According to DFT-r2SCAN, NdB3O6 (C2/c) has a mh* normal to the bc plane of 1.2 mₑ, a hole effective mass along c of 4.4 mₑ and a hole effective mass along the b axis of 6.2 mₑ.
At the r2SCAN+rVV10 level, C16H15BrCl3NO2 (#2) shows a number of electrons in occupied 2p states per N atom of 3.5, a mean energy of the filled nitrogen 2p states measured from the valence band edge of -5.97 eV, a number of electrons in occupied 4p states per Br atom of 5.0, a mean energy of the filled bromine 4p states measured from the valence band edge of -2.76 eV, a number of electrons in occupied 3p states per Cl atom of 5.1 and a mean energy of the filled chlorine 3p states measured from the valence band edge of -3.83 eV.
At the r2SCAN+U shifted to the HSE06 gap level, AlMnTlF6 (#149) shows a threshold energy for direct absorption of 1 per micrometer of 5.71 eV, a computed excess of the optical onset over the energy gap of 0.20 eV, a threshold energy for direct absorption of 10 per micrometer of 6.96 eV, an α_dir(589 nm) of 0.00 per μm and an ideal solar cell efficiency η (thickness L = 0.5 μm, direct absorption) of 0.0 %.
At the DFT-r2SCAN level, recoil-free γ-ray resonance absorption by iridium-193 in IrPd2O6 (#58) shows an isomer shift (IS) at the Ir site relative to Ir metal of -0.30 mm/s.